Calculated properties

amorphous In-Ga-Zn-O (In:Ga:Zn = 2:3:1), O atom (neighbours Zn at 1.95 Å (which has 4 O), In at 2.09 Å (4 O), In at 2.14 Å (5 O), In at 2.24 Å (7 O); 3.15 Å from the defect) at an O vacancy (charge +1; the missing O was bonded to 2 In, 1 Ga and 1 Zn; nearest metals Zn at 1.6 Å, In at 1.9 Å, In at 2.4 Å, Ga at 2.6 Å and Ga at 3.7 Å)
functional: HSE06 on r2SCAN geometries
remark: a learned potential made the glass; it may ionize in a larger cell; this form is never the stable one in HSE06
net s spin on the atom (in its PAW sphere): 0.008 electrons
net p spin on the atom (in its PAW sphere): 0.052 electrons

amorphous In-Zn oxide (In:Zn = 1:2), O atom (neighbours Zn at 1.96 Å (which has 4 O), Zn at 2.02 Å (4 O), Zn at 2.02 Å (5 O), In at 2.16 Å (5 O); 2.48 Å from the defect) at interstitial H (charge 0; as H on metal; nearest metals Zn at 1.7 Å, In at 2.1 Å, In at 2.5 Å, Zn at 2.9 Å and Zn at 3.0 Å)
functional: LAK on r2SCAN geometries
remark: a learned potential made the glass; the structure isn't a minimum in HSE06; this form is never the stable one in HSE06
net s spin on the atom (in its PAW sphere): 0.004 electrons
net p spin on the atom (in its PAW sphere): 0.128 electrons

amorphous InGaZnO4 generated with a cooling rate of 3 K/ps, In atom (neighbours O at 2.12, 2.13, 2.13, 2.16 and 2.23 Å; nearest metal Ga at 3.11 Å; 5.22 Å from the defect) at an O vacancy (charge +1; the missing O was bonded to 1 In, 1 Ga and 1 Zn; nearest metals In at 2.0 Å, Zn at 2.0 Å, Ga at 2.6 Å, Ga at 3.2 Å and In at 3.8 Å)
functional: LAK on r2SCAN geometries
remark: a learned potential made the glass; it may ionize in a larger cell; this form is never the stable one in HSE06
net s spin on the atom (in its PAW sphere): 0.003 electrons
net p spin on the atom (in its PAW sphere): 0.001 electrons
net d spin on the atom (in its PAW sphere): 0.000 electrons

amorphous Ga-Zn oxide (Ga:Zn = 1:1), Zn atom (neighbours O at 1.87, 1.90 and 1.91 Å; nearest metal Ga at 3.03 Å; 2.11 Å from the defect) at an O vacancy (charge +1; the missing O was bonded to 1 Ga and 3 Zn; nearest metals Ga at 1.8 Å, Zn at 2.1 Å, Zn at 2.7 Å, Ga at 2.8 Å and Zn at 3.1 Å)
functional: HSE06 on r2SCAN geometries
remark: a learned potential made the glass; this form is never the stable one in HSE06
net s spin on the atom (in its PAW sphere): 0.001 electrons
net p spin on the atom (in its PAW sphere): 0.007 electrons
net d spin on the atom (in its PAW sphere): 0.008 electrons

Ga-Zn-O in the amorphous phase (Ga:Zn at. ratio 2:1), H atom (neighbours Ga at 1.65 Å (which has 4 O), Ga at 1.79 Å (4 O); nearest O at 2.47 and 2.49 Å) at an O vacancy holding one H (charge 0; as H on metal; the missing O was bonded to 3 Ga; nearest metals Ga at 1.7 Å, Ga at 1.7 Å, Ga at 2.0 Å, Ga at 3.3 Å and Zn at 3.4 Å)
functional: r²SCAN
remark: a learned potential made the glass; this form is never the stable one in HSE06
net s spin on the atom (in its PAW sphere): 0.033 electrons

amorphous In-Ga-Zn-O (In:Ga:Zn = 4:2:3), In atom (neighbours O at 2.02, 2.06, 2.14, 2.15 and 2.25 Å; nearest metal In at 3.26 Å; 4.81 Å from the defect) at an O vacancy holding one H (charge 0; as H on metal; the missing O was bonded to 1 In, 1 Ga and 2 Zn; nearest metals In at 1.7 Å, In at 2.2 Å, In at 2.3 Å, Zn at 2.9 Å and Ga at 3.4 Å)
functional: HSE06 on r2SCAN geometries
remark: a learned potential made the glass; this form is never the stable one in HSE06
net s spin on the atom (in its PAW sphere): 0.003 electrons
net p spin on the atom (in its PAW sphere): 0.002 electrons
net d spin on the atom (in its PAW sphere): 0.001 electrons

In-Ga-O in the amorphous phase (In:Ga at. ratio 1:5), O atom (neighbours Ga at 1.85 Å (which has 4 O), Ga at 1.92 Å (4 O), Ga at 1.95 Å (4 O); 3.16 Å from the defect) at an O vacancy (charge +1; the missing O was bonded to 1 In and 2 Ga; nearest metals Ga at 1.9 Å, In at 2.2 Å, Ga at 2.4 Å, Ga at 3.4 Å and Ga at 3.7 Å)
functional: r²SCAN
remark: a learned potential made the glass; this form is never the stable one in HSE06
net s spin on the atom (in its PAW sphere): 0.005 electrons
net p spin on the atom (in its PAW sphere): 0.031 electrons

amorphous In-Ga-Zn-O (In:Ga:Zn = 1:3:2), Ga atom (neighbours O at 1.83, 1.83, 1.85 and 1.90 Å; nearest metal Ga at 2.98 Å; 3.55 Å from the defect) at interstitial H (charge 0; as H on metal; nearest metals Zn at 1.7 Å, Zn at 1.9 Å, Zn at 2.7 Å, In at 2.8 Å and Zn at 2.8 Å)
functional: r²SCAN
remark: a learned potential made the glass; this form is never the stable one in HSE06
net s spin on the atom (in its PAW sphere): -0.001 electrons
net p spin on the atom (in its PAW sphere): 0.000 electrons
net d spin on the atom (in its PAW sphere): 0.002 electrons